Crystal, Space group, Case, Theory, Remark, Result
initially bare rutile-phase TiO2(110) with O replaced by F (2 F per O) at an areal density of 5.2 O nm⁻², -, 1.15 nm² cell, r2SCAN+rVV10, sensitive to the slab's thickness, HOMO level of the slab's upper half relative to vacuum -9.14 eV; conduction band minimum of the slab's upper half relative to vacuum -6.74 eV
"α-Al2O3(0001) bearing 15.3 bridging OH groups per nm², after uptake of 2.9 HCl per nm²", -, 1.37 nm² cell, r2SCAN+rVV10, -, "mean net atomic charge (Bader) before modification, surface O that gains 1 added H neighbours -1.50 e; ⟨q_Bader⟩ after modification, surface O coordinated by 1 added H -1.42 e; pre-modification average O–Al back-bond distance (bonds that remain unbroken) at surface O sites that bind 1 added H 1.871 Å; avg. O-Al back bond length, modified surface, intact bonds, surface O with 1 added H 1.975 Å"
β-Si3N4(0001) with 6.0 NH2 and 6.0 NH per nm², -, "band of the antisymmetric N-H stretch of NH2 bonded to Si (one mode per cell) at the reacting site before the step N-MoF5* + N2H4 → N-MoF4(NHNH2)* + HF (earlier: MoF6 binds at N-H and loses F as HF; one surface proton had also moved), 1.5 nm² cell", r2SCAN+rVV10, not checked against measurements, IR intensity per cell with the field normal to the surface 0.2 km/mol
pristine C54 TiSi2(001), -, "surface Ti atom (bonded to H and 7 Si, and to Si of the adsorbate; 0.1 Å above the adsorbate-free surface's top heavy atom) beside intact adsorbed SiH4, coverage 0.64 per nm²", PBEsol ΔSCF on r2SCAN+rVV10 geometries, "its lab check passed, but had no case like this; the thin slab distorts; the surface is metastable, as it has a lower form", binding energy offset of the titanium 2p3/2 photoemission peak from the substrate's own peak 0.47 eV
Au5Ba, P6/mmm, r2SCAN structure, r2SCAN + SOC, -, "ρ₀λ product along a (constant mean free path approximation) 19.0 ×10⁻¹⁶ Ω m²; resistivity–mean free path product for transport along c, constant-λ approximation 10.6 ×10⁻¹⁶ Ω m²; ratio λ/⟨σ⟩ of mean free path to direction-averaged conductivity (constant λ) 15.0 ×10⁻¹⁶ Ω m²"
adsorbate-free Si(001)-(2x1), -, "band of the Si-H stretch of SiH bonded to C and two Si (one mode per cell) at the reacting site after the step Si2H6(g) → Si2H5* + H* (at the two atoms of one dimer (bare Si and bare C)), 2.4 nm² cell", rev-vdW-DF2, not checked against measurements; the product may have lower forms, IR intensity per cell with the field normal to the surface 6.9 km/mol
an adlayer of N(CH3)2 on Si/Ti-terminated Ti5Si3(0001), -, 1.44 nm² cell, r2SCAN+rVV10//rev-vdW-DF2, "not checked against measurements; the surface itself rearranges; run without spin, with rev-vdW-DF2's change with spin added", "adsorbate formation energy, averaged over all adsorbates at 4.9/nm², with respect to CH4(g), NH3(g) and H2(g) 1.12 eV"
a-InGaZnO (In:Ga:Zn = 5:1:3), -, "O atom (bonded to 1 In and 3 Zn; 3.04 Å from the defect) at an O vacancy (charge 0; the missing O was bonded to 2 In, 1 Ga and 1 Zn; nearest metals Ga at 1.8 Å, In at 2.1 Å, In at 2.1 Å, Zn at 2.5 Å and Ga at 3.5 Å)", HSE06 on r2SCAN geometries, such values missed their lab check; a learned potential made the glass, C_Q(¹⁷O) -1.74 MHz
amorphous In-Zn oxide (In:Zn = 1:2), -, "In atom (bonded to 6 O; 3.72 Å from the defect) at interstitial H (charge +1; as a hydroxyl; nearest metals Zn at 2.3 Å, In at 2.6 Å, In at 2.8 Å, In at 2.9 Å and Zn at 3.2 Å)", HSE06 on r2SCAN geometries, "such values missed their lab check, which had only other elements; a learned potential made the glass", ¹¹⁵In quadrupolar coupling constant C_Q 335 MHz
InP (indium phosphide), -, "Sb dopant on an In site, charge +2, no free-carrier scattering", PBEsol (partly with r2SCAN force constants) + T-matrix and Boltzmann transport, the same calculation in r2SCAN missed its lab check on dopants that give free carriers; the defect's scattering is probably a little low, lattice thermal conductivity (LTC) with 1 × 10^17 defects/cm^3 at T = 300 K 51.1 W/m·K; lattice thermal conductivity at 300 K for a defect concentration of 1 × 10¹⁸ cm⁻³ 50.7 W/m·K; κL at 300 K with 1 × 10¹⁹ defects/cm³ 47.3 W/m·K; 300 K lattice thermal conductivity at a defect density of 1E20 cm-3 33.1 W/m·K; phononic thermal conductivity at 300 K with 1 × 10²¹ defects per cubic centimetre 17.1 W/m·K
F-bearing a-SiO2 in a rearranged geometry after 1:2 exchange of O for F at 0.7 O sites/nm², -, 1.45 nm² cell, HSE06//r2SCAN+rVV10, one patch of a glass that a learned potential made, "shift of the vacuum level from the unmodified surface, relative to the potential deep in the slab -0.01 eV"
"cleavage of hydrogen from surface-bound SiH2Br2, with SiHBr2 and H both staying adsorbed, on tetragonal WSi2(112) terminated by silicon", -, -, harmonic transition-state theory on RPBE//rev-vdW-DF2, -, "log10 of the reverse rate coefficient in s⁻¹ per surface site at 300 °C, for unit coverages of the reacting species -3.9; common logarithm of the reaction probability per molecule striking the surface from the gas at 300 °C -11.7"
the reaction SiH3SiH2SiH2* → SiH3SiH2* + SiH2* on Co/Si-terminated CoSi(100), -, -, harmonic transition-state theory on rev-vdW-DF2, "this method missed its lab check on barriers; only an estimate, as no saddle converged", "log10 of the reverse rate coefficient in s⁻¹ per surface site at 300 °C, for unit coverages of the reacting species 8.1"
gas-phase ion-pair formation e⁻ + La(OMe) → La⁺ + OCH3⁻ + e⁻, -, -, B2GP-PLYP-D3(BJ)//ωB97X-D3(BJ), not checked against measurements; an atom's spin-orbit lowering may be too small, "Eth (thermochemical, 0 K) 9.12 eV"
layered hexagonal (held flat) AlN with Ca on 4.17% of the cation sites and Si on 4.17% of the cation sites, -, "stress-free, one quasi-random Al44Ca2Si2N48 cell", HSE06 on r2SCAN+rVV10 geometries, not checked against measurements, "highest occupied level relative to that of the wurtzite phase, aligned at the anions 0.76 eV; conduction-band offset relative to the wurtzite phase, aligned at the anions 0.15 eV"
Br substituting for Se in free-standing monolayer 1T-ZrSe2, -, -, r2SCAN+rVV10, -, stable charge state at midgap Fermi level 1 e
low-density a-InGaZnO4 model with ρ = 5.24 g·cm⁻³, -, "O atom (bonded to 2 In and 2 Ga at 1.91 to 2.42 Å), defect-free, quenched sample 5", r2SCAN, such values missed their lab check; a learned potential made the glass, C_Q(¹⁷O) 3.49 MHz; asymmetry parameter of the nuclear quadrupole interaction 0.72
cubic diamond (carbon), -, "substitutional Na, charge +1, 2 unpaired electrons", HSE06, "its small supercell probably lowers the symmetry; rough, as its spin state depends on the k-points", nearest-neighbor Na–C distance 1.89 Å; Na–C stretching force constant for the nearest C atom 17.9 eV/Å²; d(Na–C) for the 2nd–4th nearest C atoms 1.91 Å; bond-stretching force constant between sodium and each of its 2nd to 4th closest carbon atoms 16.6 eV/Å²
"ZrO2, tetragonal, S.G. P42/nmc, 3.12% of cation sites occupied by C", -, "stress-free, one quasi-random Zr31CO64 cell", HSE06, "not checked against measurements; the tetragonal cell is distorted, and is tetragonal only on average; the cell is held, and may deform if free", mean optical dielectric constant 4.61
freestanding (010)-oriented monoclinic HfO2 (P21/c) thin film with a thickness of 6 cation layers, -, with 2 HF taken up on each face per 26 Å² cell, LDA on r2SCAN+rVV10 geometries, not checked against measurements; sensitive to the arrangement of H, magnitude of the vacuum-level step across the film 0.00 eV
gaseous GeBrI3, -, name: bromotriiodogermane, r2SCAN-D4//ωB97X-D3(BJ), "not checked against measurements; probably a little low, as the bonds to iodine come out too short", vertical electron affinity 1.83 eV; anion vertical electron detachment energy (VEDE) 3.10 eV
reaction dmap* → CH3N(CH3)CHCH(CH3)O* + H* on Ni/Si-terminated NiSi(111), -, dmap: 1-dimethylamino-2-propoxide, optB88-vdW//rev-vdW-DF2, the same calculation in rev-vdW-DF2 missed its lab check, "intrinsic activation energy of the surface step, from the adsorbed reactant 1.44 eV"
the sublimation 1/2 Nb2Cl10(s) → NbCl5(g), -, "molecular crystal, space group P21/c, 2 formula units per primitive cell", rev-vdW-DF2, this method missed its lab check on differences between like compounds; this functional's sublimation energies depend on the pseudopotentials, E_sub (no ZPE or thermal corrections) 85.5 kJ/mol; molar enthalpy of sublimation at T = 298 K 80.6 kJ/mol
Pt (platinum), Fm-3m, "isolated [100] wire in vacuum, 0.63 nm in diameter,, 8 atoms per repeat", PBEsol, this method missed its lab check on elements' work functions, work function 5.26 eV
gas-phase dissociative electron attachment e⁻ + Ir(allyl)(CO)2 → Ir(CO)2 + allyl⁻, -, -, B2GP-PLYP-D3(BJ)//ωB97X-D3(BJ), not checked against measurements, "Eth (thermochemical, 0 K) 3.20 eV"
SiICH3* → SiCH3* + I* on the Si-terminated (10-11) surface of hexagonal MoSi2, -, -, harmonic transition-state theory on RPBE//rev-vdW-DF2, the surface itself rearranges, "log10 of the reverse rate coefficient in s⁻¹ per surface site at 300 °C, for unit coverages of the reacting species 5.7"
N on O's site in amorphous In-Ga-Zn oxide (In:Ga:Zn = 5:1:6), -, "at an O site originally bonded to In at 2.14 Å, In at 2.20 Å, In at 2.21 Å, Fermi level at the conduction band minimum, against ½N2 and ½O2", DD-PBE0, "a learned potential made the glass; not checked against measurements, and a related check on crystals missed; one site in one model", "defect formation energy, q = +1 5.14 eV; defect formation energy, q = -1 4.08 eV"
non-crystalline In-Ga oxide of metal composition In:Ga = 1:5, -, "12 In atoms, defect-free, quenched sample 2", HSE06 on r2SCAN geometries, "such values missed their lab check, which had only other elements; a learned potential made the glass", mean absolute ¹¹⁵In quadrupolar coupling constant C_Q over all sites 244 MHz; mean absolute value of C_Q (e²qQ/h) for ¹¹⁵In in the 3 InO5 polyhedra 232 MHz; mean absolute value of C_Q (e²qQ/h) for ¹¹⁵In in the 9 InO6 polyhedra 248 MHz
the gas-phase addition MoO2F2 + CH3OH → Mo(OHCH2O)(OH)F2, -, -, ωB97X-D3(BJ), -, "product H-C distance for the bond that was broken 4.30 Å; product Mayer bond order for the broken hydrogen–carbon bond 0.00; r_H–O (new bond, product geometry) 0.97 Å; Mayer bond order of the product's new hydrogen–oxygen bond 0.94; r_C–O (new bond, product geometry) 1.39 Å; Mayer bond order of the product's new carbon–oxygen bond 0.97"
2L PtSe2 with antiparallel AbC-AcB stacking order, -, "sites lettered from the bottom, anions in capitals", optB86b-vdW, not checked against measurements; sensitive to the choice of valence shells, interlayer spacing d (between the facing atomic planes) 2.812 Å
reaction Ir(MeCp)(cod)(g) + 9/2 CH3OH(g) → Ir(s) + 7 C2H4(g) + 9/2 HCHO(g), -, "cod: 1,5-cyclooctadiene", CCSD(T) with measured sublimation enthalpies, -, reaction enthalpy ΔH at T = 298 K 6.41 eV
substitutional nitrogen impurity (N_O) in an amorphous oxide of Ga and Zn in the atomic ratio 2:1, -, "at an O site originally bonded to Ga at 1.86 Å, Ga at 1.92 Å, Ga at 2.02 Å, Fermi level at the conduction band minimum, against ½N2 and ½O2", DD-PBE0, "a learned potential made the glass; not checked against measurements, and a related check on crystals missed; one site in one model", "defect formation energy, q = -1 2.67 eV"